We ran DFT-HSE06 on Pb5Se4Te (P-3m1) (remark: doubtful: it includes the strain energy of another functional's geometry) and found that its ΔE relative to the P3m1 configuration is -4.019 meV/atom.